DFT results

crystal  case  method  remark  tantalum 4f7/2 core-electron binding energy shift (ΔCEBE) from the same level in the substrate [eV]
bare, distorted (100) surface of cubic TaN  surface Ta atom (bonded to 4 N, and to Cl of the adsorbate; 0.1 Å above the adsorbate-free surface's top heavy atom) beside reacted SiCl2 (split into ClSi (on N and Ta) and Cl (on Ta)), coverage 0.65 per nm²  PBEsol ΔSCF on r2SCAN+rVV10 geometries  its lab check passed, but had no case like this; the thin slab distorts; the surface is metastable, as it has a lower form; includes a rearrangement of the slab; the slab is probably too thin, so it may be 0.4 eV off; other products may be lower  -0.06